First-principles data

| Compound | Symmetry | Case | Method | Remark | Result |
|---|---|---|---|---|---|
| scandium indium sulfide (ScIn3S6) | P21/m | - | r²SCAN+rVV10 | - | ρ 4.17 g/cm^3; E_hull (compound itself excluded from the hull) 34 meV per atom; atomization energy per atom 4.16 eV atom⁻¹ |
| niobium vanadium nitride (Nb4VN6) | P-6c2 | - | PBEsol | - | formation energy per atom -1.23 eV atom⁻¹ |
| copper zinc arsenide (Cu2ZnAs2) | P1 | - | r²SCAN+rVV10 | - | ρ 6.23 g/cm^3; E_hull (compound itself excluded from the hull) 58 meV per atom; atomization energy per atom 3.28 eV atom⁻¹; density of states at the Fermi energy 0.14 per eV per atom |
| hafnium niobium oxide (HfNb2O5) | P-1 | - | r²SCAN | - | formation energy per atom -2.90 eV atom⁻¹ |
| HfTi3Fe2Pd3Sn4 | P42mc | - | r²SCAN | the magnetic order is undecided | total magnetic moment per atom 0.24 μB/atom |
| Al2BN3 | P21 | ISPIN = 1 | r²SCAN | - | ρ 3.07 g/cm^3; atomization energy per atom 6.10 eV atom⁻¹ |
| Ga2RuO5 | C2/m | - | r²SCAN | - | formation energy per atom -1.67 eV atom⁻¹ |
| titanium aluminum nitride (Ti3AlN) | Cmcm | - | r²SCAN | - | G-modulus 110 GPa; Young's modulus E 268 GPa |